{"compound": "MnAl2Si", "space_group": "P42/mnm, No. 136", "system": "(111) facet", "method": "DFT-r2SCAN", "adsorption energy of whole CH4 in r2SCAN [eV]": -0.19}
{"compound": "MoSi2-type TaNi2", "system": "(110) facet", "method": "DFT-r2SCAN", "adsorption energy of whole CH4 in r2SCAN [eV]": -0.20}
{"compound": "Sc12Co6Te", "space_group": "Im-3, No. 204", "system": "(110) facet", "method": "DFT-r2SCAN", "adsorption energy of whole CH4 in r2SCAN [eV]": -0.20}
{"compound": "BaAgInSn2", "space_group": "I4mm", "system": "(112) surface", "method": "DFT-r2SCAN", "adsorption energy of whole CH4 in r2SCAN [eV]": -0.16}
{"compound": "Ca9Si5", "space_group": "P63/m, No. 176", "system": "(11-20) facet", "method": "DFT-r2SCAN", "adsorption energy of whole CH4 in r2SCAN [eV]": -0.16}
{"compound": "MnP-type platinum monogermanide", "space_group": "Pnma, No. 62", "system": "(010) facet", "method": "DFT-r2SCAN", "adsorption energy of whole CH4 in r2SCAN [eV]": -0.06}
{"compound": "SrCd4Sn2", "space_group": "Cmmm, No. 65", "system": "(041) facet", "method": "DFT-r2SCAN", "adsorption energy of whole CH4 in r2SCAN [eV]": -0.15}
{"compound": "KAu4Sn2", "space_group": "I4/mcm, No. 140", "system": "(110) facet", "method": "DFT-r2SCAN", "adsorption energy of whole CH4 in r2SCAN [eV]": -0.12}
{"compound": "hexagonal lithium peroxide", "space_group": "P63/mmc, No. 194", "system": "(10-10) facet", "method": "DFT-r2SCAN", "adsorption energy of whole CH4 in r2SCAN [eV]": -0.14}
{"compound": "zirconium ditelluride (ZrTe2)", "space_group": "Fd-3m, No. 227", "system": "(100) facet", "method": "DFT-r2SCAN", "adsorption energy of whole CH4 in r2SCAN [eV]": -0.09}
{"compound": "PrHgTl", "space_group": "P-62m, No. 189", "system": "(11-21) facet", "method": "DFT-r2SCAN", "adsorption energy of whole CH4 in r2SCAN [eV]": -0.23}